An isolated S solute atom in NbZr5C5 [C2/m] was studied in r2SCAN, where its E_sol(S_C) equals -2.47 eV, its enthalpy of solution of S substituting for C at the solubility limit equals 1.10 eV and its relaxation volume of S on the C site equals 11.2 Å3. An isolated S solute atom in Nb5ZrC5 [C2/m] was studied in r2SCAN, where its E_sol(S_C) equals -0.70 eV, its enthalpy of solution of S substituting for C at the solubility limit equals 2.48 eV and its relaxation volume of S on the C site equals 10.5 Å3. A dilute S solute in Zr2GaC [P63/mmc] was studied in r2SCAN, where its E_sol(S_C) equals -2.44 eV, its enthalpy of solution of S substituting for C at the solubility limit equals 1.15 eV and its relaxation volume of S on the C site equals 7.9 Å3. An isolated S solute atom in cubic NbC was studied in r2SCAN, where its E_sol(S_C) equals 0.68 eV, its enthalpy of solution of S substituting for C at the solubility limit equals 2.06 eV and its relaxation volume of S on the C site equals 10.2 Å3. Within r2SCAN, an isolated S solute atom in Nb5HfC6 [C2/m] is found to have an E_sol(S_C) of 0.41 eV, an enthalpy of solution of S substituting for C at the solubility limit of 2.00 eV and a relaxation volume of S on the C site of 10.9 Å3. A dilute S solute in Zr2TaC3 [I4/mmm] was studied in r2SCAN, where its E_sol(S_C) equals -1.24 eV, its enthalpy of solution of S substituting for C at the solubility limit equals 1.89 eV and its relaxation volume of S on the C site equals 10.5 Å3. An isolated S solute atom in V3Ta2C4 [C2/m] was studied in r2SCAN, where its E_sol(S_C) equals 0.20 eV, its enthalpy of solution of S substituting for C at the solubility limit equals 2.31 eV and its relaxation volume of S on the C site equals 9.4 Å3.